Calculated properties

| Crystal | Symmetry | Case | Theory | Remark | Result |
|---|---|---|---|---|---|
| wurtzite gallium nitride | - | Zn-vacancy pair (Zn_Ga–Vac_Ga), μ_tot(q = 0) = 0 μB, μ_tot(q = -1) = 1 μB, q = -1 in a metastable atomic configuration | HSE06 | the same atoms are lower as another defect | acceptor ionization energy (0/1-) 2.04 eV; acceptor level (0/1-) below Ec 1.17 eV |
| ferroelectric lithium niobate | R3c | Pd-on-Nb substitution (Pd_Nb) | DD-RSH-CAM | less sure for a partly filled d or f shell; a charge may not be stable | double donor level (2+/1+) above Ev 2.20 eV; double donor level (2+/1+) below Ec 3.99 eV; donor level (1+/0) above Ev 2.29 eV; donor ionization energy (1+/0) 3.91 eV; acceptor ionization energy (0/1-) 2.38 eV; acceptor level (0/1-) below Ec 3.81 eV |
| HfZrO4 | Pc | La on Zr's site next to Y on Zr's site, an ordered alloy, in its lowest form at each charge | DD-r2SCAN | the pair may not be bound; its two charges lie on unlike sites or axes; not checked against measurements | transition level (0/2-) above Ev 1.35 eV; shift per unit pressure of the (0/-2) defect level measured from the valence band edge, ET − EV 6 meV/GPa; pressure derivative of the (0/-2) level depth below the conduction-band minimum 7 meV/GPa |
| rutile SnO2 | P42/mnm | Ir on Sn's site, net spin 2 μB at charge +1 and 1 μB at charge 0 | HISS | this method missed its lab check | donor level (1+/0) above Ev 2.09 eV; donor ionization energy (1+/0) 1.96 eV |